{"formula": "Sc2InAl2N5", "sg": "R-3m", "case": "neutral missing nitrogen atom (next to 3 Al and 3 Sc), cell size N_atoms = 40", "xc": "GGA-PBEsol", "average nearest-neighbor outward relaxation at the defect site [angstrom]": 0.059, "maximum host-atom displacement Δr_max [angstrom]": 0.079}
{"formula": "Co4Pd3", "case": "(100)-cut slab, ~10 Å thick ({211} of the parent cubic lattice)", "xc": "r²SCAN+rVV10", "vacuum work function [eV]": 4.61}
{"formula": "(10-10)-oriented lutetium monosulfide surface", "sg": "P63/mmc", "case": "15.7-Å-thick slab", "xc": "vdW-DF2", "vacuum work function [eV]": 3.41}
{"formula": "HfSSe", "sg": "P-3m1", "xc": "PBE+D3(BJ)", "a-axis lattice constant [angstrom]": 3.657, "unit-cell edge length c [angstrom]": 11.84, "experiment": "a = 3.694 Å (CdI2 type)"}